Calculated properties

Q: What does r2SCAN give for Zn_Si at the Σ11 (113)[1$\bar{1}$0] symmetric tilt grain boundary in CaF2-type CoSi$_{2}$ (replacing the most tightly squeezed silicon atom, one solute atom for every 0.94 nm²) (remark: not checked against measurements)?
A: The segregation energy from a substitutional site in bulk CoSi2 (negative if bound) is -0.72 eV.

Task: estimate the r2SCAN result for P-for-Si substitution at the Si-terminated CoSi$_{2}$(111)/Ta-terminated TaN(0001) (WC-type) CSL interface (Si-site substitutional solute 1.2 Å off the interface plane, 1 solute per 0.86 nm², 7:12 surface-cell ratio, 10.9° in-plane rotation, TaN under -2.2% and -2.2% strain) (remark: not checked against measurements; an idealized interface, with no sites tried inside the TaN).
Answer: segregation energy from a substitutional site in bulk CoSi2 (negative if bound) -0.58 eV